DFT results

r²SCAN run on Sr2CaSnSe4 (space group Cmmm) finished: magnetic moment per atom = 0.00 μB per atom